Computed values

Sr2SnTiO6 [I4/m, No. 87] | DFT (PBE) | computed electronic band gap 2.60 eV
SnSi3O8 [C2/m, No. 12] | PBE0 | computed electronic band gap 6.24 eV